The neutral $\mathrm{V_{Sn}}$ defect in In$_5$Sn [R32] (24-atom host supercell) was studied in r2SCAN meta-GGA (remark: doubtful), where its density of states within about 0.4 eV of the Fermi level equals 0.466 states/eV per atom.
Within HSE06 hybrid DFT, the neutral $\mathrm{V_{Mg}}$ defect in Mg$_2$CdZn$_2$Se$_5$ [I-4m2] (30-atom host supercell) is found to have a computed widest gap near the Fermi level of 1.902 eV, a computed gap between filled and empty levels of 0.000 eV, a net spin moment of the cell of 2 μB and a largest spin moment on one atom of 0.306 μB.
InGa$_2$P$_2$Sb [Cm] was studied in PET-OMAD-S (machine-learned potential), where its shear modulus (Hill average) equals 32.36 GPa, its Young's modulus (Hill average) equals 82.80 GPa, its Poisson's ratio (Hill average) equals 0.279, its Vickers hardness (empirical estimate) equals 4.887 GPa, its longitudinal speed of sound in a polycrystal equals 4.601 km/s and its transverse speed of sound in a polycrystal equals 2.547 km/s.
The $\mathrm{Fe_{Mn}}$ defect (site 2 of 4) in Mn$_{13}$Si$_3$ [Pm-3m] (1-in-26 replacement) was studied in r2SCAN meta-GGA (remark: doubtful), where its lattice constant a equals 5.696 Å, its mean distance from the doped site to its 8 nearest neighbours equals 2.473 Å and its change in volume per atom equals -0.906 %.